Simulation summary

Calculations on rhombohedral CdHgS2 [R-3m, #166] with GGA-PBEsol yield an average DOS within approximately ±0.2 eV of the Fermi level of 0.295 states/eV per atom and an average Fermi velocity of 4.351 10⁵ m/s. With DFT-LDA, we obtain for hexagonal Li4CuAsF3 [P6/mmm, #191] (+1.5% axial strain in the [0001] direction) an average DOS within approximately ±0.2 eV of the Fermi level of 0.450 states/eV per atom. Calculations on WVN2 [P3m1] (+3.6% shear strain between [1-100] and [11-20]) with r²SCAN yield an average DOS within approximately ±0.2 eV of the Fermi level of 0.636 states/eV per atom, an E(ε) − E(0) of 3.356 meV atom⁻¹ and a shear stress τ of 2.607 GPa. Calculations on monoclinic AgCuAl3 [P2/m, #10] (+1% [100] uniaxial strain, lateral dimensions fixed) with DFT-LDA yield an average DOS within approximately ±0.2 eV of the Fermi level of 0.274 states/eV per atom. Calculations on RuCoSi4 [R-3m] (at 20 GPa) with WC yield an average DOS within approximately ±0.2 eV of the Fermi level of 0.321 states/eV per atom. With r²SCAN, we obtain for tetragonal IrCoAl2 [P4/mmm, #123] an average DOS within approximately ±0.2 eV of the Fermi level of 0.217 states/eV per atom, an average Fermi velocity of 6.229 10⁵ m/s, a spin polarisation of the electronic states near the Fermi level of 42.34 % and a largest atomic spin magnetic moment of 0.621 μ_B. With GGA-PBE, we obtain for Ti2SiGe [Pmmm] (at 10 GPa) an average DOS within approximately ±0.2 eV of the Fermi level of 0.550 states/eV per atom. Calculations on trigonal Hf4Ru2BN [P-3m1, #164] with GGA-PBE yield an average DOS within approximately ±0.2 eV of the Fermi level of 0.727 states/eV per atom. With rSCAN, we obtain for orthorhombic ScTaGa2As2 [F222, #22] (biaxial ε∥ = +1.5%, (100) plane) an average DOS within approximately ±0.2 eV of the Fermi level of 0.383 states/eV per atom. With GGA-PBEsol, we obtain for hexagonal InP (indium phosphide) [P63/mmc, #194] an average DOS within approximately ±0.2 eV of the Fermi level of 0.372 states/eV per atom and an average Fermi velocity of 6.713 10⁵ m/s. Calculations on cubic Al3RhN [Pm-3m, #221] with r²SCAN yield an average DOS within approximately ±0.2 eV of the Fermi level of 0.256 states/eV per atom. With GGA-PBE, we obtain for tetragonal Nb2WMo2 [I4/mmm, #139] an average DOS within approximately ±0.2 eV of the Fermi level of 0.538 states/eV per atom. Calculations on VAlO3 [R-3] (-1.5% biaxial strain in the (0001) plane) with GGA-PBE (remark: doubtful: the average over energy may be far from the value at the Fermi level itself, and can even change the other way) yield an average DOS within approximately ±0.2 eV of the Fermi level of 0.462 states/eV per atom. Calculations on antiperovskite Co3ZnC with WC yield an average DOS within approximately ±0.2 eV of the Fermi level of 0.756 states/eV per atom, a spin polarisation of the electronic states near the Fermi level of -52.83 % and a largest atomic spin magnetic moment of 0.373 μ_B. With GGA-PBE, we obtain for orthorhombic FeCoB2 [Amm2, #38] (+1% axial strain in the [100] direction) an average DOS within approximately ±0.2 eV of the Fermi level of 0.642 states/eV per atom, an average Fermi velocity of 1.991 10⁵ m/s, a spin polarisation of the electronic states near the Fermi level of -28.52 %, a largest atomic spin magnetic moment of 0.944 μ_B, an E(ε) − E(0) of 0.673 meV atom⁻¹ and a σ (uniaxial, tension positive) of 2.468 GPa. Calculations on WC-type hafnium monosulfide with GGA-PBE (remark: doubtful) yield an average DOS within approximately ±0.2 eV of the Fermi level of 0.066 states/eV per atom.